PbCdS₂ (#166), (101̄0) surface plane, film thickness 5.8 Å by GGA-PBEsol -> surface energy per unit area 0.5 J m-2
LiPd₂Sn (#225), (110) surface plane, film thickness 9.0 Å by PET-OMAD-S (machine-learned potential) -> surface energy per unit area 1.0 J m-2
AlSb, (110) surface plane, film thickness 6.5 Å by GGA-PBE (remark: doubtful: it includes the strain energy of another functional's geometry) -> surface energy per unit area 0.6 J m-2
Ca2SbCl (P3m1), (11-20) surface, 9.2 Å film by DFT-LDA (remark: doubtful: it includes the strain energy of another functional's geometry) -> surface energy per unit area 0.6 J m-2
anatase TiO2 (I41/amd), (110) surface, 6.7 Å film by LAK (remark: doubtful: it includes the strain energy of another functional's geometry) -> surface energy per unit area 1.7 J m-2; vs measured: TiO2 (anatase, I41/amd): mean surface energy 0.7 J/m²
AlTaO4 (C2/m), (001) surface, 6.1 Å film by GGA-PBEsol -> surface energy per unit area 0.9 J m-2
BiSb (#160), (112̄0) surface plane, film thickness 4.4 Å by LAK (remark: doubtful: it includes the strain energy of another functional's geometry) -> surface energy per unit area 0.1 J m-2
NbPS (#71), (001) surface plane, film thickness 6.0 Å by optB88-vdW (remark: doubtful: it includes the strain energy of another functional's geometry) -> surface energy per unit area 1.6 J m-2
AlGa₂As₃ (#156), (112̄0) surface plane, film thickness 4.0 Å by PET-OMat-S (machine-learned potential) -> surface energy per unit area 0.5 J m-2
Hf₂CoCuGe₂ (#160), (112̄0) surface plane, film thickness 8.2 Å by GGA-PBEsol -> surface energy per unit area 2.3 J m-2
TaWGeSi₃ (#38), (010) surface plane, film thickness 4.6 Å by GGA-PBE (remark: doubtful: it includes the strain energy of another functional's geometry) -> surface energy per unit area 1.9 J m-2
2H-GaAs, (112̄0) surface plane, film thickness 12.0 Å by PBE+D3(BJ) (remark: doubtful: it includes the strain energy of another functional's geometry) -> surface energy per unit area 0.8 J m-2; vs measured: GaAs (zinc-blende, F-43m): surface energy 0.86 J/m² ((110) face)
tetragonal WO₃ (#130), (100) surface plane, film thickness 10.5 Å by vdW-DF-cx (remark: doubtful: it includes the strain energy of another functional's geometry) -> surface energy per unit area 1.1 J m-2
Co₄Pd₃ (#12), (100) surface plane, film thickness 15.6 Å by PET-OMat-S (machine-learned potential) -> surface energy per unit area 1.9 J m-2
PdNiSi₄ (#166), (112̄0) surface plane, film thickness 5.9 Å by r²SCAN (remark: doubtful: it includes the strain energy of another functional's geometry) -> surface energy per unit area 1.2 J m-2
TaNbSe8 (P422), (100) surface, 17.7 Å film by GGA-PBEsol -> surface energy per unit area 0.1 J m-2